[r²SCAN+rVV10] Ti(OMe)4 adsorbed on α-cristobalite SiO2(101) with 4.9 single silanols per nm², coverage 0.61 per nm², intact (remark: this method missed its lab check; counts from the monomer, though the vapour can be largely dimers): electronic adsorption energy ΔE_ads, exothermic negative = -1.22 eV